Relaxed structures from a DFT study of a Ge dangling bond (backed by three O) near the interface of GeO2 on Ge(111)

They can include metastable forms and reference structures, such as a clean host or a free molecule. Learned potentials proposed many of the starting structures, and made any amorphous part.

A periodic cell (Ge119H3O64, charge +1), relaxed in HSE06:
186
Lattice="12.0419 0 0 -2.007 10.4286 0 0.332 0.7601 27.855" pbc="T T T"
Ge 4.18 0.176 0.826
Ge 6.179 3.658 0.801
Ge 2.096 3.589 0.929
Ge -0.038 7.108 0.855
Ge 4.094 7.194 0.859
Ge 11.904 0.268 1
Ge 10.082 3.709 1.124
Ge 8.115 0.2 1.2
Ge 8.164 7.242 1.2
Ge 0.002 9.505 1.455
Ge 4.15 2.5 1.642
Ge 2.064 5.994 1.557
Ge 6.083 6.004 1.61
Ge 0.062 2.551 1.821
Ge 4.066 9.431 1.812
Ge 8.077 2.544 1.859
Ge 10.104 6 1.942
Ge 8.068 9.494 2.061
Ge 0.06 9.493 4.034
Ge 4.122 2.515 4.127
Ge 2.063 5.999 4.068
Ge 6.093 5.993 4.112
Ge 0.085 2.538 4.256
Ge 8.083 2.562 4.292
Ge 4.083 9.475 4.25
Ge 10.122 6.001 4.36
Ge 8.099 9.486 4.448
Ge 4.069 4.846 4.929
Ge 2.101 1.356 4.971
Ge 2.037 8.31 4.956
Ge 6.081 1.37 5.051
Ge 10.1 1.415 5.093
Ge 0.112 4.848 5.061
Ge 8.056 4.878 5.084
Ge 6.057 8.274 5.072
Ge 10.151 8.341 5.096
Ge 4.071 4.848 7.404
Ge 2.058 8.317 7.445
Ge 2.096 1.368 7.453
Ge 6.092 1.387 7.497
Ge 10.098 1.414 7.523
Ge 0.1 4.84 7.508
Ge 8.059 4.877 7.537
Ge 6.064 8.298 7.523
Ge 10.127 8.337 7.558
Ge 12.105 0.252 8.303
Ge 2.106 3.684 8.31
Ge 6.035 3.706 8.319
Ge 10.087 3.735 8.31
Ge 0.084 7.145 8.326
Ge 4.042 7.132 8.303
Ge 2.083 10.641 8.274
Ge 6.087 10.637 8.288
Ge 8.076 7.187 8.37
Ge 6.103 10.646 10.736
Ge 2.108 10.652 10.725
Ge 2.123 3.702 10.789
Ge 6.019 3.705 10.785
Ge 10.069 3.742 10.756
Ge 0.084 7.141 10.769
Ge 4.063 7.126 10.776
Ge 8.055 7.188 10.848
Ge 10.094 10.704 10.754
Ge 0.071 9.496 11.412
Ge 8.038 2.547 11.499
Ge 0.059 2.627 11.535
Ge 4.099 9.455 11.511
Ge 10.089 6.048 11.61
Ge 8.104 9.528 11.627
Ge 4.067 2.486 11.71
Ge 2.065 6 11.696
Ge 6.033 5.99 11.708
Ge 0.081 9.473 13.801
Ge 8.038 2.57 13.923
Ge 4.164 9.433 13.944
Ge 0.07 2.663 13.984
Ge 10.02 6.068 14.068
Ge 8.132 9.555 14.105
Ge 4.056 2.406 14.236
Ge 6.013 5.935 14.221
Ge 2.064 6.047 14.215
Ge 1.907 1.269 14.748
Ge 10.076 1.53 14.663
Ge 2.08 8.464 14.74
Ge 6.168 1.248 14.834
Ge 8.077 4.817 14.838
Ge 10.181 8.401 14.781
Ge -0.036 4.977 14.941
Ge 6.153 8.311 14.851
Ge 3.961 4.703 15.08
O 10.016 2.138 16.345
H 8.3 4.721 16.343
O 1.293 0.997 16.411
O 6.496 0.65 16.505
O 10.603 8.529 16.539
O 1.909 8.955 16.468
O 6.421 8.408 16.63
O 3.795 4.324 16.828
O 3.987 7.244 17.226
Ge -1.277 10.067 17.353
Ge 0.27 5.421 17.491
O 6.658 3.084 17.684
O 6.323 5.783 17.693
Ge 5.628 7.377 17.778
Ge 2.486 7.964 17.77
Ge 10.195 1.449 17.914
O 9.157 10.435 17.942
Ge 6.976 1.395 17.991
O 1.357 6.683 18.013
O 1.171 4.012 18.056
Ge 2.895 3.834 18.223
O 8.604 1.091 18.501
O 3.162 2.143 18.553
Ge 6.832 4.468 18.692
O -0.139 9.956 18.672
O 10.972 2.695 18.861
O 8.557 4.638 18.995
O 11.16 5.812 19.031
O 6.025 0.896 19.334
O 2.796 8.694 19.292
O 8.609 7.485 19.362
O 5.794 7.965 19.404
Ge 2.412 0.932 19.573
O 3.433 4.804 19.58
Ge 9.4 5.981 19.643
Ge 3.153 10.122 20.208
O 6.121 4.264 20.259
Ge 7.269 8.134 20.327
Ge 11.723 2.53 20.423
O 1.05 1.485 20.489
O 7.498 9.827 20.489
O 1.632 10.826 20.674
Ge -0.293 5.653 20.835
Ge 4.517 4.53 20.909
O 0.317 4.062 21.016
O 10.057 5.836 21.262
O 10.43 2.002 21.446
O 0.751 6.884 21.4
O 4.059 9.702 21.613
O 7.211 7.092 21.732
O 4.024 3.177 21.878
O 4.594 5.963 21.879
Ge 7.818 10.853 21.86
O 0.174 9.429 22.611
O 9.148 10.018 22.616
Ge 5.914 6.609 22.82
O 6.358 11.018 22.767
Ge 0.888 7.863 22.861
Ge 3.942 9.038 23.215
O 2.561 7.971 23.262
O 2.111 1.761 23.358
Ge 3.418 2.907 23.484
O 5.322 8.047 23.587
H 8.57 0.725 23.703
Ge 0.052 10.556 23.945
O 6.415 5.405 24.003
O -0.041 7.129 24.13
O 2.81 4.385 24.17
Ge 9.17 9.763 24.322
O 8.815 8.09 24.535
O 4.016 10.243 24.47
O 4.664 2.309 24.557
O -1.331 10.247 24.925
O 7.962 10.805 25.015
O 1.322 10.248 25.095
Ge 4.801 0.727 25.308
Ge 0.413 6.641 25.738
O 9.908 3.042 25.762
Ge 2.952 5.015 25.787
Ge 6.197 5.458 25.756
O -0.145 5.008 25.927
O 9.229 5.736 25.878
O 2.138 6.547 25.889
Ge 8.515 7.302 26.042
O 4.539 5.534 26.214
O 6.811 7.009 26.267
Ge 10.087 1.431 26.398
Ge 10.321 4.544 26.561
O 6.825 4.252 26.87
O 5.12 0.906 26.987
O 2.415 3.925 27.029
O -0.147 7.731 26.966
O 11.635 1.291 27.188
H 4.426 8.128 27.198
O 8.676 0.954 27.291
O 8.94 8.355 27.344

A periodic cell (Ge119H3O64, charge -1), relaxed in HSE06:
186
Lattice="12.0419 0 0 -2.007 10.4286 0 0.332 0.7601 27.855" pbc="T T T"
Ge 4.22 0.22 0.794
Ge 6.195 3.698 0.815
Ge 2.102 3.636 0.945
Ge 4.119 7.233 0.872
Ge 11.925 0.315 0.988
Ge 0.001 7.169 0.988
Ge 10.107 3.768 1.109
Ge 8.152 0.255 1.178
Ge 8.19 7.282 1.214
Ge 0.038 9.575 1.487
Ge 4.164 2.537 1.636
Ge 2.103 6.033 1.604
Ge 6.109 6.042 1.62
Ge 0.071 2.594 1.831
Ge 4.101 9.482 1.8
Ge 8.109 2.594 1.857
Ge 10.121 6.037 1.986
Ge 8.094 9.538 2.055
Ge 4.137 2.543 4.125
Ge 2.095 6.03 4.096
Ge 6.113 6.022 4.118
Ge 0.085 9.544 4.053
Ge 4.109 9.509 4.241
Ge 0.102 2.57 4.265
Ge 8.106 2.593 4.291
Ge 10.131 6.029 4.392
Ge 8.121 9.521 4.442
Ge 4.094 4.869 4.945
Ge 2.12 1.396 4.998
Ge 2.061 8.348 4.965
Ge 6.103 1.401 5.05
Ge 10.119 1.444 5.104
Ge 0.134 4.88 5.072
Ge 8.067 4.904 5.103
Ge 6.08 8.305 5.069
Ge 10.172 8.376 5.102
Ge 4.09 4.863 7.413
Ge 2.115 1.392 7.476
Ge 6.113 1.407 7.497
Ge 10.121 1.432 7.533
Ge 0.128 4.864 7.512
Ge 8.075 4.895 7.549
Ge 2.08 8.339 7.452
Ge 6.086 8.314 7.518
Ge 10.147 8.357 7.56
Ge 4.114 0.231 8.285
Ge 12.124 0.263 8.322
Ge 2.126 3.705 8.336
Ge 6.051 3.722 8.326
Ge 10.114 3.76 8.304
Ge 0.103 7.167 8.337
Ge 4.066 7.15 8.304
Ge 6.108 10.65 8.289
Ge 8.097 7.205 8.379
Ge 10.106 3.764 10.739
Ge 6.125 10.648 10.734
Ge 2.137 10.657 10.733
Ge 2.139 3.714 10.812
Ge 6.034 3.713 10.783
Ge 0.102 7.147 10.78
Ge 4.079 7.13 10.772
Ge 10.114 10.698 10.77
Ge 8.078 7.192 10.855
Ge 8.075 2.565 11.443
Ge 0.103 9.5 11.431
Ge 0.072 2.616 11.536
Ge 4.127 9.452 11.523
Ge 10.106 6.055 11.638
Ge 4.088 2.488 11.717
Ge 2.088 6.018 11.717
Ge 6.05 5.997 11.707
Ge 8.114 9.527 11.652
Ge 8.079 2.588 13.844
Ge 0.107 9.468 13.822
Ge 0.067 2.65 13.968
Ge 4.178 9.422 13.958
Ge 10.076 6.028 14.098
Ge 8.128 9.531 14.136
Ge 4.074 2.41 14.239
Ge 6.021 5.919 14.215
Ge 2.025 6.048 14.223
Ge 1.911 1.273 14.733
Ge 10.069 1.512 14.67
Ge 6.229 1.275 14.758
Ge 8.091 4.806 14.82
Ge 10.199 8.383 14.77
Ge 2.102 8.467 14.792
Ge 6.154 8.274 14.903
Ge 3.941 4.717 15.044
Ge -0.01 4.893 14.993
O 9.884 2.102 16.335
H 8.25 4.636 16.325
O 6.835 0.768 16.355
O 1.275 1.035 16.384
O 10.647 8.571 16.494
O 2.098 9.028 16.5
O 6.426 8.262 16.672
O 3.741 4.283 16.754
O 3.991 7.175 17.309
Ge -1.3 10.098 17.331
Ge 0.202 5.275 17.438
O 1.301 6.632 17.395
O 6.254 5.586 17.692
Ge 5.645 7.215 17.836
Ge 2.445 7.858 17.761
O 9.095 10.416 17.817
Ge 10.169 1.461 17.923
Ge 6.981 1.261 18.009
O 6.309 2.862 18.064
O 1.199 4.011 18.14
Ge 2.921 3.844 18.216
O 10.844 5.823 18.294
O 3.2 2.155 18.519
O 8.603 1.157 18.619
O -0.142 9.986 18.622
O 11.075 2.667 18.761
Ge 6.836 4.352 18.788
O 8.558 4.38 18.853
O 4.069 10.524 18.897
O 8.559 7.137 19.299
O 2.449 8.375 19.409
Ge 2.432 0.949 19.535
O 3.555 4.835 19.513
Ge 9.57 5.691 19.483
O 5.833 7.763 19.468
Ge 3.075 9.842 20.129
Ge 7.377 7.909 20.308
Ge 11.767 2.595 20.383
O 6.186 4.397 20.408
O 7.699 9.609 20.354
O 1.08 1.485 20.452
O 1.731 10.853 20.556
Ge 4.53 4.597 20.929
O 0.235 4.104 20.966
O 9.924 5.487 21.125
O 10.422 1.879 21.253
O 4.004 9.558 21.556
O 0.338 6.763 21.69
Ge 7.9 10.717 21.673
O 3.991 3.248 21.893
O 4.539 6.018 21.922
O 7.209 7.16 21.883
Ge 11.392 5.187 22.226
O 0.235 9.577 22.605
O 9.217 10.009 22.579
O 6.41 10.804 22.564
Ge 5.863 6.66 22.861
Ge 0.74 7.908 22.87
Ge 3.833 9.007 23.202
O 2.435 7.996 23.316
O 2.087 1.855 23.428
H 8.565 0.712 23.455
Ge 3.393 2.995 23.504
O 5.197 8.034 23.69
Ge 0.035 10.625 23.973
O 6.344 5.441 24.058
O 2.813 4.486 24.205
Ge 9.152 9.831 24.282
O -0.121 7.596 24.387
O 3.929 10.323 24.359
O 4.647 2.408 24.587
O 8.725 8.178 24.555
O -1.377 10.337 24.931
O 7.958 10.912 24.96
O 1.255 10.389 25.205
Ge 4.777 0.801 25.285
O 9.963 3.135 25.759
Ge 2.921 5.102 25.82
Ge 6.156 5.504 25.797
Ge 0.424 6.832 25.816
O 9.201 5.803 25.907
O -0.125 5.18 25.955
O 2.15 6.654 25.96
Ge 8.478 7.368 26.049
O 4.514 5.542 26.333
O 6.785 7.047 26.33
Ge 10.117 1.507 26.355
Ge 10.355 4.648 26.54
O 6.825 4.295 26.892
O 5.177 0.939 26.968
O 2.357 4 27.05
O -0.124 7.822 27.13
O 11.647 1.353 27.187
H 4.43 8.153 27.211
O 8.714 1.032 27.272
O 8.935 8.402 27.36

A periodic cell (Ge238H7O128, charge +1), relaxed in HSE06:
373
Lattice="10.0349 10.4286 0 -14.0489 10.4286 0 0.332 0.7601 27.855" pbc="T T T"
Ge -9.85 10.619 0.814
Ge 2.174 10.621 0.82
Ge -7.863 14.102 0.822
Ge 4.177 14.091 0.809
Ge 2.101 3.6 0.938
Ge -0.034 7.117 0.864
Ge -7.94 7.202 0.875
Ge 4.097 7.205 0.866
Ge 0.089 14.037 0.949
Ge -0.134 0.278 1
Ge -2.131 10.708 1.004
Ge -2.019 17.563 0.987
Ge -1.955 3.719 1.122
Ge -3.947 14.161 1.139
Ge -3.877 7.251 1.204
Ge 6.116 10.633 1.191
Ge -5.917 10.651 1.194
Ge -5.875 17.683 1.224
Ge -12.017 9.541 1.489
Ge 0.017 9.515 1.458
Ge -5.945 6.009 1.62
Ge 2.076 6.006 1.563
Ge -9.885 12.94 1.645
Ge 2.152 12.942 1.644
Ge -7.952 16.449 1.624
Ge 0.089 16.435 1.609
Ge 0.072 2.561 1.824
Ge 4.076 9.449 1.81
Ge -7.952 9.45 1.809
Ge -1.929 12.99 1.839
Ge -1.928 6.011 1.946
Ge -5.949 12.994 1.867
Ge 6.087 12.978 1.86
Ge -3.935 16.444 1.994
Ge -3.957 9.509 2.057
Ge 8.082 9.511 2.071
Ge 0.07 9.505 4.038
Ge -5.938 6.002 4.12
Ge 2.069 6.013 4.073
Ge -11.968 9.521 4.059
Ge -9.921 12.957 4.133
Ge 2.121 12.958 4.132
Ge -7.949 16.439 4.123
Ge 0.078 16.439 4.103
Ge -7.944 9.49 4.25
Ge 0.092 2.55 4.26
Ge 4.092 9.492 4.25
Ge -5.951 13.006 4.299
Ge -1.913 12.978 4.272
Ge 6.088 12.998 4.295
Ge -1.915 6.012 4.362
Ge -3.933 9.5 4.444
Ge -3.925 16.441 4.401
Ge 8.109 9.502 4.458
Ge 4.082 4.865 4.932
Ge 2.086 15.286 4.95
Ge -9.982 8.332 4.968
Ge 2.055 8.327 4.96
Ge -11.933 11.809 4.991
Ge -7.948 11.816 5.049
Ge 0.112 11.798 4.98
Ge -3.969 4.887 5.09
Ge 0.124 4.864 5.062
Ge -5.963 8.289 5.071
Ge 6.073 8.295 5.078
Ge -1.877 8.354 5.091
Ge 4.09 11.816 5.055
Ge -3.934 11.855 5.1
Ge 8.11 11.859 5.105
Ge -5.985 15.32 5.102
Ge -1.875 15.293 5.073
Ge -3.88 18.792 5.108
Ge 4.077 4.865 7.406
Ge 2.068 8.332 7.45
Ge 2.079 15.286 7.419
Ge -3.971 4.887 7.544
Ge 0.108 4.855 7.51
Ge -9.969 8.332 7.456
Ge -5.964 8.308 7.521
Ge 6.074 8.315 7.529
Ge -11.943 11.815 7.47
Ge -7.944 11.83 7.494
Ge 0.102 11.81 7.462
Ge 4.097 11.831 7.503
Ge -3.938 11.853 7.528
Ge 8.106 11.855 7.535
Ge -5.982 15.32 7.547
Ge -1.886 15.286 7.513
Ge -1.907 8.347 7.552
Ge -3.908 18.783 7.568
Ge 0.082 0.268 8.323
Ge 2.12 3.706 8.317
Ge -1.937 3.75 8.317
Ge -7.975 7.148 8.304
Ge 0.097 7.162 8.323
Ge 4.059 7.152 8.306
Ge -5.937 10.648 8.285
Ge -9.937 10.659 8.276
Ge -1.925 10.687 8.299
Ge 2.104 10.657 8.283
Ge 6.106 10.655 8.294
Ge 0.12 14.127 8.324
Ge 4.049 14.149 8.334
Ge -8.001 14.151 8.313
Ge -3.936 14.184 8.293
Ge -1.904 17.592 8.335
Ge -3.946 7.199 8.375
Ge -5.954 17.634 8.372
Ge -9.915 10.666 10.724
Ge -5.929 10.653 10.73
Ge -1.933 10.707 10.744
Ge 2.125 10.667 10.735
Ge 6.12 10.661 10.742
Ge -3.948 14.197 10.727
Ge 2.132 3.719 10.794
Ge -1.96 3.757 10.763
Ge -7.964 7.137 10.773
Ge 4.074 7.145 10.779
Ge 0.091 7.157 10.766
Ge 10.111 10.712 10.775
Ge -8.019 14.147 10.772
Ge 0.128 14.146 10.802
Ge 4.023 14.148 10.8
Ge -5.975 17.631 10.847
Ge -1.907 17.58 10.778
Ge -3.975 7.199 10.857
Ge -11.938 9.51 11.421
Ge 0.093 9.511 11.415
Ge -5.97 13.004 11.431
Ge 0.076 2.642 11.544
Ge -7.923 9.463 11.517
Ge 4.127 9.474 11.522
Ge 6.051 12.994 11.503
Ge -1.932 13.053 11.517
Ge -1.931 6.063 11.623
Ge -3.92 9.544 11.625
Ge 8.12 9.54 11.643
Ge -3.942 16.493 11.621
Ge -5.991 6.009 11.721
Ge 2.076 6.024 11.69
Ge -9.962 12.932 11.7
Ge 2.079 12.93 11.725
Ge -7.994 16.435 11.69
Ge 0.087 16.454 11.704
Ge -11.939 9.486 13.81
Ge 0.094 9.488 13.806
Ge -5.972 13.038 13.833
Ge 6.045 13.016 13.925
Ge -1.932 13.092 13.948
Ge 0.085 2.677 13.994
Ge -7.886 9.447 13.952
Ge 4.191 9.447 13.958
Ge -2.006 6.079 14.086
Ge -3.908 9.574 14.103
Ge 8.142 9.555 14.125
Ge -3.986 16.482 14.078
Ge -6.027 5.958 14.239
Ge 2.064 6.074 14.203
Ge -9.976 12.861 14.221
Ge -8.017 16.371 14.193
Ge 0.039 16.491 14.21
Ge 2.064 12.857 14.255
Ge 2.106 8.49 14.735
Ge -12.113 11.718 14.744
Ge -7.821 11.735 14.727
Ge -0.088 11.718 14.736
Ge -3.967 11.977 14.658
Ge 8.086 11.968 14.67
Ge -3.953 4.837 14.842
Ge -1.85 8.422 14.777
Ge -9.952 8.479 14.793
Ge 4.191 11.695 14.848
Ge -5.951 15.254 14.812
Ge -3.84 18.831 14.77
Ge -5.877 8.34 14.868
Ge 6.177 8.297 14.878
Ge -2.009 15.358 14.935
Ge 3.972 4.736 15.033
Ge -0.011 4.989 14.967
Ge 1.948 15.164 15.082
H -3.732 4.734 16.346
O -7.239 11.224 16.335
O -4.091 12.566 16.339
H -5.803 15.091 16.32
O -2.06 2.14 16.352
O -12.735 11.474 16.408
O -0.737 11.457 16.388
O -1.444 8.564 16.533
O -10.079 8.982 16.521
O 1.982 8.989 16.462
O 4.579 11.092 16.507
O -3.4 19.006 16.509
O -5.583 8.423 16.646
O 6.453 8.295 16.654
O 3.732 4.359 16.762
O 1.792 14.758 16.821
O 4.001 7.209 17.238
O -8.022 7.302 17.262
Ge -1.299 10.107 17.345
Ge -3.255 20.528 17.338
Ge -1.789 15.694 17.377
Ge 0.306 5.423 17.522
O -0.547 16.906 17.572
O -5.695 5.798 17.685
O 4.663 13.519 17.694
O -7.793 16.052 17.695
Ge 5.652 7.255 17.8
Ge -6.386 7.398 17.795
Ge -9.6 7.864 17.778
Ge 2.521 7.974 17.764
O -2.917 10.46 17.916
O 9.179 10.453 17.919
Ge -3.883 11.913 17.923
Ge 8.213 11.895 17.921
O 1.316 6.76 17.994
Ge -7.08 11.72 17.978
Ge 5.01 11.837 18.011
O -7.742 13.329 18.046
O -0.87 14.335 18.046
Ge 2.964 3.859 18.221
O 1.232 4.071 18.168
Ge 0.858 14.286 18.207
O -3.132 16.294 18.32
O -10.826 12.592 18.496
O -0.137 9.992 18.639
O -5.462 11.625 18.589
O 6.634 11.564 18.563
O 1.199 12.607 18.569
O -12.153 9.989 18.654
Ge 4.818 14.909 18.698
O -0.991 2.71 18.828
O -3.076 13.141 18.849
Ge -7.218 14.81 18.774
O -5.49 14.874 18.849
O -7.981 10.558 18.875
O -3.491 4.631 19.024
O -0.87 5.796 19.052
O 2.829 8.695 19.29
O 4.043 11.322 19.335
O -5.455 17.671 19.282
O -3.42 7.476 19.388
O 5.841 7.825 19.429
O -6.233 7.922 19.442
O -9.566 8.393 19.427
Ge -4.493 16.209 19.381
Ge -11.557 11.383 19.528
O 1.408 15.277 19.549
O 3.566 4.825 19.553
Ge 0.413 11.39 19.551
Ge -2.633 5.969 19.659
Ge -8.927 9.861 20.131
Ge 3.157 10.129 20.203
Ge 7.366 7.963 20.293
O 4.083 14.714 20.256
Ge -0.254 2.515 20.397
Ge -4.759 8.129 20.353
O 7.652 9.668 20.398
Ge -2.308 13.004 20.407
O -7.827 14.836 20.407
O 1.167 1.543 20.479
O -4.522 9.824 20.472
O -0.962 11.918 20.457
O -10.273 10.87 20.574
O 1.631 10.828 20.654
Ge -0.289 5.64 20.859
Ge 2.471 14.992 20.887
O -1.711 14.522 20.98
Ge -9.476 15.017 20.95
O -4.081 16.016 21.047
O 0.303 4.047 21.068
O -1.981 5.832 21.282
O 0.756 6.873 21.422
O 8.48 12.318 21.351
O -3.598 12.437 21.436
O -7.979 9.598 21.553
O 4.046 9.706 21.618
O -1.564 17.195 21.686
O -4.827 7.114 21.778
Ge 7.899 10.725 21.75
Ge -4.209 10.866 21.831
O -6.807 17.557 21.826
O 4.572 6.013 21.936
O 1.97 13.648 21.873
O -10.01 13.653 21.889
Ge -2.57 15.758 21.886
O 2.576 16.412 21.877
O 0.171 9.442 22.605
O -2.898 10.017 22.611
O 9.22 9.969 22.601
O -1.761 19.96 22.599
O 6.43 10.89 22.651
O -5.685 11.011 22.724
Ge -6.145 6.618 22.831
Ge 5.916 6.65 22.855
Ge 0.887 7.877 22.867
Ge -1.184 18.343 22.921
Ge -8.135 9.017 23.191
Ge 3.94 9.061 23.224
O -9.519 7.963 23.256
O 2.551 8.002 23.294
H -2.838 15.372 23.318
O 0.076 12.209 23.359
O -11.926 12.253 23.388
Ge -10.608 13.383 23.498
Ge 1.371 13.371 23.479
O -6.759 8.036 23.618
O 5.302 8.068 23.647
H 6.625 11.111 23.572
H -5.503 11.181 23.657
Ge 0.04 10.571 23.937
O -5.648 5.405 24.013
Ge -11.983 10.612 23.959
O -7.651 15.863 24.045
O -0.046 7.155 24.142
O 2.841 4.437 24.187
O 0.739 14.836 24.184
Ge -2.887 9.778 24.317
O -2.095 17.886 24.34
Ge -4.864 20.208 24.312
O -8.061 10.275 24.398
O 4.004 10.303 24.448
O -3.271 8.112 24.542
O -9.367 12.782 24.579
O 2.62 12.784 24.557
O -5.235 18.542 24.563
O -1.339 10.239 24.92
O -3.344 20.738 24.925
O 7.969 10.832 24.982
O -4.071 10.852 25.005
O -10.738 10.315 25.143
O 1.308 10.282 25.094
Ge -9.241 11.185 25.3
Ge 2.777 11.196 25.296
Ge 0.41 6.659 25.745
O -2.137 3.056 25.765
Ge 2.959 5.045 25.81
Ge -5.862 5.453 25.764
O -4.071 13.517 25.761
Ge 0.911 15.469 25.799
Ge -7.858 15.916 25.791
Ge -1.58 17.187 25.831
O -0.148 5.024 25.923
O -2.815 5.752 25.879
O 2.135 6.573 25.915
O -2.155 15.544 25.905
O -4.84 16.18 25.907
O 0.146 17.028 25.918
Ge -3.549 7.309 26.045
Ge -5.538 17.756 26.067
O 2.515 15.925 26.231
O 4.538 5.556 26.28
O -5.249 7.004 26.282
O -7.24 17.465 26.31
Ge -3.931 11.898 26.392
Ge 8.084 11.866 26.381
Ge -1.722 4.558 26.56
Ge -3.7 15.024 26.575
O -7.222 14.701 26.892
O 4.82 14.685 26.878
O 2.406 3.945 27.037
O -0.157 7.738 26.98
O -8.886 11.328 26.982
O 3.102 11.368 26.978
O 0.353 14.394 27.047
O -2.136 18.198 27.113
O -0.41 1.301 27.19
H -7.625 8.11 27.212
H 4.431 8.137 27.206
O -2.389 11.728 27.187
O -3.117 8.363 27.345
O -5.35 11.444 27.284
O 6.681 11.377 27.282
O -5.092 18.796 27.371
